Computed values

Cd2Zn4S3TeSe2 (Cm, no. 8) was studied in GGA-PBE, where its electron effective mass equals 0.10 m_e. HfZr2CN2 (Imm2) was studied in GGA-PBE, where its average volume per atom equals 12.3 Å3/atom.